Simulation summary

We ran PET-OMat-S (machine-learned potential) on a nanosheet of indium monoselenide (InSe) (-1% biaxial strain in its plane) (remark: without LO-TO splitting) and found that its highest zone-center phonon frequency is 218 cm⁻¹.
We ran DFT-PBE on TiSiO4 (C2) and found that its computed smallest direct gap is 3.953 eV.